C54-TiSi₂(111) slab with one Rh atom substituted at the Ti site 1.8 Å below its Si-terminated surface, lattice constants ordered a < b < c; BEEF-vdW on rescaled rev-vdW-DF2 geometries (remark: the same calculation in rev-vdW-DF2 missed its lab check on pure metals; the clean surface is partly reconstructed); ΔE_sub (Rh from Rh(s), Ti to Ti(s)): 0.57 eV; seg. energy (ref. like site at depth 4.7 Å, negative favors this site): -0.18 eV